Simulation summary

Task: estimate the anisotropic Eliashberg theory in PBEsol result for tetragonal Ir2SrSi2 (I4/mmm).
Answer: superconducting critical temperature T_c (anisotropic Migdal–Eliashberg) 0.0 K

Q: What does anisotropic Eliashberg theory in PBEsol give for cubic ZnRu2Nb (Fm-3m)?
A: The superconducting critical temperature T_c (anisotropic Migdal–Eliashberg) is 1.2 K.

Q: What does anisotropic Eliashberg theory in PBEsol give for tetragonal In2LaCa (I4/mmm)?
A: The superconducting critical temperature T_c (anisotropic Migdal–Eliashberg) is 0.0 K.

Task: estimate the anisotropic Eliashberg theory in PBEsol result for cubic CdAuSb (F-43m).
Answer: superconducting critical temperature T_c (anisotropic Migdal–Eliashberg) 0.2 K

Task: estimate the anisotropic Eliashberg theory in PBEsol result for hexagonal Ga2Rh3Ba (P6/mmm).
Answer: superconducting critical temperature T_c (anisotropic Migdal–Eliashberg) 1.0 K

Task: estimate the anisotropic Eliashberg theory in PBEsol result for tetragonal HgHf (P4/nmm).
Answer: superconducting critical temperature T_c (anisotropic Migdal–Eliashberg) 4.2 K

Task: estimate the anisotropic Eliashberg theory in PBEsol result for hexagonal Cu3Ta4 (P6/mmm).
Answer: superconducting critical temperature T_c (anisotropic Migdal–Eliashberg) 1.8 K

Q: What does anisotropic Eliashberg theory in PBEsol give for ScMg4 (R-3m)?
A: The superconducting critical temperature T_c (anisotropic Migdal–Eliashberg) is 0.0 K.

Task: estimate the anisotropic Eliashberg theory in PBEsol result for cubic TcSi (Pm-3m).
Answer: superconducting critical temperature T_c (anisotropic Migdal–Eliashberg) 9.8 K

Q: What does anisotropic Eliashberg theory in PBEsol give for hexagonal Rh6CaSi4 (P-6m2)?
A: The superconducting critical temperature T_c (anisotropic Migdal–Eliashberg) is 0.0 K.

Q: What does anisotropic Eliashberg theory in PBEsol give for trigonal Cu2LaSrSb2 (P-3m1)?
A: The superconducting critical temperature T_c (anisotropic Migdal–Eliashberg) is 0.0 K.

Q: What does anisotropic Eliashberg theory in PBEsol give for tetragonal Ru4YCaSi4 (P4/mmm)?
A: The superconducting critical temperature T_c (anisotropic Migdal–Eliashberg) is 0.0 K.